Si: silicon with 1 Pd and 2 H added, and 1 Si removed, in charge state −1, structure c19fec / PBEsol / energy from the start: -1.17 eV